The etch step (*N)2(*NH)Si(OH) + H2O(g) → (*N)2Si(OH)2···*NH2 (H2O adding across the Si-N back bond (to *NH)) on β-Si$_3$N$_4$(0001) slab capped with 6.0 NH$_2$/nm² and 6.0 NH/nm² (1.50 nm² surface cell) was studied in r2SCAN+rVV10, where its calculated energy gap E$_g$ of the thin slab with its surface states prior to the reaction equals 3.91 eV, its calculated E$_g$ of the thin slab at the TS, surface states included equals 3.97 eV and its calculated E$_g$ of the thin slab with adsorbed products, surface states included equals 3.82 eV.
The etch step (*O)SiF3 + HCl(g) + H2O(g) → *OH + H2O(g) + SiClF3(g) (HCl breaking the last Si-O back bond, with H2O as the proton's relay; once the site has reacted with 1 HF) on α-quartz SiO$_2$(0001) slab at a geminal hydroxyl coverage of 9.7 OH/nm² (1.44 nm² surface cell) was studied in r2SCAN+rVV10, where its calculated energy gap E$_g$ of the thin slab with its surface states prior to the reaction equals 6.26 eV and its calculated thin-slab E$_{gap}$ incl. surface states after reaction and desorption of any volatile product equals 6.20 eV.
The etch step (*Si)2(*SiF)SiF + F2(g) → (*Si)2SiF2 + *SiF2 (F2 breaking the Si-Si dimer bond; biaxially strained by +2%) on Si(100)-(2×1), with one F on each dimer atom (1.23 nm² cell) was studied in r2SCAN+rVV10 (remark: its k-points omit Γ, so the gap may be too wide), where its calculated energy gap E$_g$ of the thin slab with its surface states prior to the reaction equals 1.39 eV and its calculated thin-slab E$_{gap}$ incl. surface states after reaction and desorption of any volatile product equals 1.43 eV.
Within HSE06-D3(BJ)//r2SCAN+rVV10, the etch step (*Ge)2(*GeH)Si(OH) + HF(g) + H2O(g) → (*Ge)2(*GeH)SiF + H2O(g) + H2O(g) (HF replacing OH, with H2O as the proton's relay) on dimerized Si$_{0.5}$Ge$_{0.5}$(100) with OH at the Si end and H at the Ge end of each dimer, on alternating sides of the row (site: Si, initial bonds: O 1.66 Å, Ge 2.39 Å, Ge 2.39 Å, Ge 2.46 Å, bond broken: 1.66 Å, cell area: 1.22 nm²) (remark: its k-points omit Γ, so the gap may be too wide; one random arrangement of the alloy; the saddle covers only part of the step) is found to have a calculated E$_g$ of the thin slab at the TS, surface states included of 1.83 eV.